DFT results

monoclinic Tc3NiP4 (Pm) | r2SCAN | average atomic basin volume of technetium from Bader analysis 13.3 Å3 | average atomic basin volume of nickel from Bader analysis 10.2 Å3 | average atomic basin volume of phosphorus from Bader analysis 13.9 Å3